Calculated properties

According to HSE06-D3(BJ)//r2SCAN+rVV10, the reaction O-WF5* + Me2NNH2 → O-WF4(NHNMe2)* + HF (co-reactant's ligand exchange; following O-H* + WF6 → O-WF5* + HF; the grafted W is bonded to one O of the surface) on OH-terminated α-cristobalite SiO2(101) with 4.9 OH nm⁻² as single silanols (lateral cell size 1.63 nm²) (remark: not checked against measurements) has a reactant Ead (negative for exothermic adsorption) of -1.15 eV, an overall reaction energy ΔE (isolated reactants → isolated products) of -0.24 eV, a reaction energy ΔEr before product desorption, referenced to the separated reactants of -0.73 eV and an energy change on desorption of the product molecule (adsorbed → gas) of 0.48 eV.